DFT results

At the RPBE level, HfZrO$_4$ (hafnium zirconate) [I4$_1$/a] shows an energy of mixing from ZrO2 and HfO2 in the P42/nmc structure of 0.033 meV/atom.